Simulation summary

Calculations on Mg₃Pt₃Au₂B (213̄0) (P6̄2m, no. 189) with r2SCAN meta-GGA yield a specific surface energy of 1.34 J/m2. With an optimally tuned hybrid (PBE-based), we obtain for Th3SbN3 (C2/m) a tuned short-range Hartree–Fock exchange fraction of 23.9 % and a spread Ω of the Wannier function used in the optimal tuning of 4.33 Å². Calculations on MgNi8Zn11Ge4 (P1) with r2SCAN+rVV10 yield a mass per unit volume of 8.00 g/cm³, a decomposition energy ΔE_d (compound minus competing phases) of 43 meV/atom, an atomisation energy per atom of 3.37 eV atom⁻¹ and a total density of states (TDOS) at E_F of 0.30 per eV per atom. With r2SCAN meta-GGA, we obtain for ordered Hf₀.₅Ti₀.₅N (101̄0) (P6₃/mmc, no. 194) an E_vac − E_F of 2.71 eV. Calculations on HfPt₃ (R3̄m, no. 166) with r2SCAN meta-GGA yield a mass per unit volume of 19.76 g/cm³, a decomposition energy ΔE_d (compound minus competing phases) of 10 meV/atom, an atomisation energy per atom of 7.00 eV atom⁻¹ and a total density of states (TDOS) at E_F of 0.16 per eV per atom. With r2SCAN meta-GGA, we obtain for Hf3As2 (Pnma) an average volume per atom of 19.4 Å³/atom. With r2SCAN+rVV10, we obtain for calcium peroxide (C2/c, no. 15) a theoretical VBM–CBM gap of 3.60 eV. Calculations on pyrochlore dysprosium titanate with r2SCAN meta-GGA yield a G-modulus of 113 GPa and a modulus of elasticity of 287 GPa. With r2SCAN meta-GGA, we obtain for Li₃LaPt₂In₂ (R3̄m, no. 166) an E_f of -0.70 eV atom⁻¹. With r2SCAN meta-GGA, we obtain for MgZr₃N₄ (I4/mmm, no. 139) an elongation of the equilibrium crystal habit of 1, an ECS flatness of 1.03, an average surface energy of the equilibrium crystal shape of 1.55 J/m2, a formation energy of a 5 nm nanoparticle of -1.642 eV atom⁻¹ and a sphericity Ψ of the equilibrium particle shape of 0.81. With r2SCAN+rVV10, we obtain for the (0001) surface of TlZr2AsSe2 (R-3m) a specific surface energy of 0.36 J/m2. With r2SCAN meta-GGA, we obtain for ordered ZnIBr₀.₅Cl₀.₅ (021) (Cmc2₁, no. 36) a specific surface energy of 0.11 J/m2. Calculations on La3Au3Sb4 (I-43d) with r2SCAN meta-GGA yield a bulk modulus B of 78 GPa. Calculations on tin sesquiselenide (C2/m, no. 12) with r2SCAN+rVV10 yield a mass per unit volume of 5.89 g/cm³, a decomposition energy ΔE_d (compound minus competing phases) of 50 meV/atom, an atomisation energy per atom of 3.41 eV atom⁻¹ and a total density of states (TDOS) at E_F of 0.38 per eV per atom. Calculations on NiCoO₂ (R3̄m, no. 166) with r2SCAN+U yield a theoretical direct band gap of 3.20 eV. Calculations on BaGd₇Sc₈HO₁₅ (Cm, no. 8) with r2SCAN meta-GGA (remark: the magnetic order is undecided) yield a net spin moment of 0.22 Bohr magnetons per atom. With r2SCAN+rVV10, we obtain for In₂₃RuAs₇Te₂₄Se (Cm, no. 8) a mass per unit volume of 5.71 g/cm³, a decomposition energy ΔE_d (compound minus competing phases) of 67 meV/atom, an atomisation energy per atom of 3.07 eV atom⁻¹ and a total density of states (TDOS) at E_F of 0.00 per eV per atom. With r2SCAN meta-GGA, we obtain for K₂Sc₃Zr₆O₆N₆ (Cm, no. 8) a mass per unit volume of 5.03 g/cm³, a decomposition energy ΔE_d (compound minus competing phases) of 47 meV/atom, an atomisation energy per atom of 6.62 eV atom⁻¹ and a total density of states (TDOS) at E_F of 0.14 per eV per atom. With a learned potential, on a structure that the potential relaxed and DFT didn't, we obtain for Mg₃Ni (Pm3̄m, no. 221) a volume after relaxation with a machine-learning interatomic potential instead of DFT of 17.56 Å³/atom, an E_f (MLIP energy and geometry, not DFT-relaxed) of 0.021 eV atom⁻¹ and a machine-learned force field energy above the hull of competing phases (MLFF-optimised geometry, not optimised by DFT) of 134 meV/atom. With r2SCAN+rVV10, we obtain for BiAl(BO₃)₂ (C2, no. 5) an E_f of -2.49 eV atom⁻¹. With r2SCAN+rVV10, we obtain for a neutral Bi-site vacancy (V_Bi) in LiBiS₂ (I4₁/amd, no. 141) (Bi-rich) a formation enthalpy of 2.55 eV. Calculations on CdSe2O5 (Pbcn) with HSE06 hybrid DFT yield a theoretical direct band gap of 4.78 eV and a theoretical E_gap with SO coupling of 4.77 eV. Calculations on RuSb32O47 (P1) with r2SCANh yield a mass per unit volume of 5.74 g/cm³. Calculations on CsCu₂PaSe₄ (P2/m, no. 10) with r2SCAN meta-GGA yield a net spin moment of 0.00 Bohr magnetons per atom.